DFT results

Calculations on orthorhombic LiFePtO4 (Imma) with r2SCAN+U yield a Neel temperature of 36 K, a mean field temperature of 90 K, a Curie Weiss temperature of 55 K, a magnon bandwidth of 20 meV, a fastest magnon speed of 1.4 km/s and a slowest magnon speed of 0.50 km/s.